Calculated properties

Formula & Space group & System & Method & Remark & Result \\
\hline
the reaction MoH* + H* → Mo* + H2* on Mo(321) & - & - & r2SCAN+rVV10//rev-vdW-DF2 & this method puts whole depositions too far uphill & ΔEr (each adsorbed species calculated separately) 1.15 eV \\
Hf2Si & I4/mcm & interstitial Si (Si_{i}) & PBEsol & the same calculation in r2SCAN missed its lab check on diffusion in compounds; a lower path may exist & Em in the basal plane 1.62 eV; Ea for diffusion in the a–b plane, formation energy included, stoichiometric material at 300 °C 6.13 eV; diffusion barrier within the basal plane with the lowest metastable state along the pathway as the energy zero 1.62 eV \\
V_N defect in the interface region of Al2O3 on GaN(0001) & - & d = 3.5 Å from interface 2 into GaN, (000-1) N-face of GaN abutting Al2O3, NN: 4 Ga & TASK & one site in one model; not converged with the cell's size; the same calculation in HSE06 missed its lab check & trap energy ET − EV for the +3/+1 transition, with respect to the GaN valence band 0.12 eV \\
Al at the (11-21)[1-100] symmetric tilt grain boundary in hcp Ru & - & boundary loaded with 1.19 solute atoms per nm² & r2SCAN & this method missed its lab check & strongest-binding-site segregation energy, relative to the most stable site in bulk Ru (negative if bound) -0.57 eV \\
perovskite SrTiO3 with 5 Sr replaced by Ca in a supercell of 8 formula units & - & one quasi-random cell, stress-free, space group Pm, pseudocubic axes a ≤ b ≤ c, single domain at 0 K and fixed strain & LDA & the same calculation in r2SCAN+rVV10 missed its lab check; the perovskite cell's tilts and polarity may come from its cation order; the cell is polar, so this may be a frozen ferroelectric's response; omits the quantum motion that keeps real SrTiO3 non-polar & minimum eigenvalue of the total (electronic + ionic) dielectric tensor 140; median eigenvalue of the static permittivity tensor εs 189; static dielectric constant κ along the highest-permittivity principal axis 211 \\
perovskite BaTiO3:Sc,Ta (1 Sc_Ti + 1 Ta_Ti per 8 f.u.) & - & stress-free monoclinic Cm phase, most stable ordering found, pseudocubic frame with a ≤ b ≤ c & LDA & not checked against measurements; includes local shifts around the defects & mean Ti polar displacement along the a axis 0.055 Å; mean polar off-centring of titanium along the b axis 0.055 Å; mean Ti polar displacement along the c axis 0.123 Å \\
Zr adatom on Al-terminated D023 Al3Zr(001) & - & ideal surface with the energetically preferred termination & r2SCAN & not checked against measurements; its lowest form is Zr on Al's site plus Al adatom; uses lower magnetic states in which it wasn't relaxed; this ideal face wouldn't be stable in equilibrium & HTST prefactor 9.2 THz; modulus of the imaginary vibrational frequency at the saddle point 1.3 THz \\
B20 PtGa & - & DFT-r2SCAN optimised crystal structure & r2SCAN + Boltzmann transport with a constant mean free path & this method missed its lab check & apparent carrier concentration from the magnitude of the mean Hall coefficient at 295 K 0.499 ×10²² cm⁻³; Hall-effect mobility at 295 K per nm of carrier mean free path 4.80 cm²/Vs \\
interstitial H in non-crystalline Ga-Zn oxide of metal ratio Ga:Zn = 1:1 & - & average of 16 sites, each coordinated by 2 Zn & HSE06 & a learned potential made the glass; probably too shallow; leaves out levels buried in the valence band & filled H KS level vs. CBM, -1 charge state -2.38 eV \\
Mg on Ti's site in amorphous Ti42C17N41 & - & mean over sites & RPBE on r2SCAN geometries & not checked against measurements; a learned potential made the glass; some hops differ from the host atom's; sites were chosen for an easy hop of the host's atom & impurity–vacancy binding energy with a neighboring V_Ti (positive values mean attraction) 0.22 eV; vacancy-hop activation energy relative to Ti self-diffusion (migration barrier difference minus binding energy) -1.12 eV \\
amorphous InGaZnO4 & - & O atom (bonded to 1 In, 1 Ga and 1 Zn; 2.97 Å from the defect) at an O vacancy holding one H (charge -1; as H on metal; the missing O was bonded to 3 In and 1 Zn; nearest metals In at 2.1 Å, Zn at 2.3 Å, In at 2.5 Å, In at 2.8 Å and Ga at 3.0 Å) & LAK on r2SCAN geometries & such values missed their lab check; a learned potential made the glass; it may ionize in a larger cell; metals trap two of the electrons, and in HSE06 such forms are almost never as stable as charge +1; includes a lasting rearrangement of the glass & ¹⁷O C_Q 3.79 MHz \\
unmodified HfO2(001) in the monoclinic phase & - & ordered monolayer of the phosphonic acid C12H27O3P (R-PO(OH)2 → RPO3H* + H*, R = dodecyl, H* on a surface anion) & optB88-vdW on rev-vdW-DF2 geometries & this kind of calculation missed its lab check; at one density or more, includes a rearrangement of the surface; at one density or more, protons moved, so the layer isn't quite the equation's product & preferred areal density based on per-molecule energy (2.53 versus 3.79) 2.53 molecules/nm² \\
aqueous-phase attack of the HF2⁻ ion that cleaves the Si–N bond of Si(NHSiH3)F2-NHSiH3 (a cluster representing silicon nitride) & - & microsolvated by 3 extra waters, 1 mol/L etchant, associative route, not the most favorable path found & LC-ωPBE-D3(BJ)/SMD//B3LYP-D4 & this method missed its lab check; ωB97M-V's Si-N barriers are far below those from measured etch rates & Gibbs energy of activation at 25 °C taken as the largest increase from the reactants or any preceding minimum 35.4 kJ/mol \\
HfZrO4 & Pc & O-W pair (O_{i}–W_{Hf}), polar orthorhombic phase, Hf and Zr in alternate (001) planes, charge 0, on the O site with 2 Hf at 2.04 to 2.13 Å and 1 Zr at 2.17 Å, atom: O with 1 W at 1.84 Å, 1 O at 2.29 Å and 2 Zr at 2.39 to 2.40 Å, part of the defect & HSE06 ΔSCF on r2SCAN geometries & such values missed their lab check & O 1s XPS chemical shift vs. the mean of all oxygen sites in the defect-free crystal -0.07 eV \\
dipolar dissociation (DD) channel e⁻ + V(O)H → H⁻ + [VO]⁺ + e⁻ (gas phase) & - & - & CCSD(T)//ωB97X-D3(BJ) & not checked against measurements; some of this molecule's thresholds have a large triples correction & thermochemical threshold at 0 K 9.07 eV \\
dipolar dissociation (DD) channel e⁻ + BF(OH)2 → [OH]⁻ + [BF(OH)]⁺ + e⁻ (gas phase) & - & - & B2GP-PLYP-D3(BJ)//ωB97X-D3(BJ) & not checked against measurements & thermochemical threshold at 0 K 12.14 eV \\
zinc blende BN & - & B-site vacancy (V_{B}), charge -1, spin 1, about Cs symmetry, nucleus: N with 3 B at 1.51 to 1.52 Å, with the most spin, mean of 2 alike & HSE06 & - & ¹⁴N principal hyperfine coupling constant (smallest in magnitude) 10.7 MHz; intermediate-magnitude principal value of the ¹⁴N hyperfine tensor 11.1 MHz; largest-magnitude principal value of the ¹⁴N hyperfine tensor 60.2 MHz; core-polarization correction to the ¹⁴N Fermi-contact hyperfine coupling -16.3 MHz \\
an isolated pair of neutral N and Ca atoms & - & lowest electronic state found, classical scattering by the repulsive part of the potential, by centre-of-mass energy & scalar-relativistic LDA & not checked against measurements & transport cross-section σtr at E = 100 eV 1.98 Å² \\
gaseous ZrEt4⁻ & - & doublet, anion of: tetraethylzirconium & ωB97X-D3(BJ) & - & central atom–ligand distance d(Zr–C) 2.308 Å; minimum C-Zr-C angle 97 °; widest C–Zr–C angle 132 ° \\
amorphous Si3N4 with 4.3 NH2 and 4.3 NH per nm², carrying the product of Ru(chd)(CO)3 → Ru(chd)(CO)2* + CO & - & reaction Ru(chd)(CO)2* + H2 → Ru(chd)(CO)(H2)* + CO (with the co-reactant's H-H bond parted), 1.16 nm² cell, gas at 10 Pa & transition-state theory on rev-vdW-DF2//r2SCAN+rVV10 & not checked against measurements; a lower path may exist; its edge-sharing tetrahedra may be unusually reactive; one patch of a glass that a learned potential made; the slab has a lower form; with estimated vibrations & log10(net TOF / s⁻¹) at 150 °C, without competing reactions -16.1; log10(net TOF / s⁻¹) at 250 °C, without competing reactions -12.3; log10(net TOF / s⁻¹) at 350 °C, without competing reactions -9.7; log10(net TOF / s⁻¹) at 450 °C, without competing reactions -7.8 \\
bixbyite In2O3 & Ia-3 & In-site Cu (Cu_{In}), In site, CN = 6 (O), d_avg = 2.18 Å, M = 2 μB (q = 0), 1 μB (q = -1), metastable at q = -1 & r2SCAN & one charge would lose its carrier to a band; such values missed their lab check & ΔE_rel at q = 0, initial geometry q = -1 0.81 eV; Huang–Rhys factor S for relaxation in charge state 0 from the geometry of charge state -1 21; effective phonon energy ħΩ in charge state 0, along the 0/-1 configuration coordinate 33 meV; effective phonon energy ħΩ in charge state -1, along the 0/-1 configuration coordinate 28 meV \\
dissociative ionization of gaseous SnCl3(NCO) by electron impact to give SnCl3 + NCO⁺ + 2 e⁻ & - & - & r2SCAN-D4//ωB97X-D3(BJ) & not checked against measurements & thermochemical threshold at 0 K 15.02 eV \\
amorphous In-Ga-Zn oxide (In:Ga:Zn = 1:3:6) & - & Ga atom (bonded to 4 O at 1.83 to 1.89 Å), defect-free, quenched sample 3 & r2SCAN with semicore states & such values missed their lab check; a learned potential made the glass & ⁷¹Ga QCC (C_Q) 17.4 MHz \\
aqueous cleavage of the Ge-N bond of Ge(OH)3-NHGeH3 (a cluster model of germanium oxynitride) by H3PO4 & - & extra explicit waters: 3, etchant: 1 M, mechanism: associative & LC-ωPBE-D3(BJ)/SMD//B3LYP-D4 & this method missed its lab check & Gibbs energy of activation at 25 °C taken as the largest increase from the reactants or any preceding minimum 43.6 kJ/mol; log10 of the reaction rate per bond in 1/s from the Eyring equation at 25 °C with 1 M etchant 5.2 \\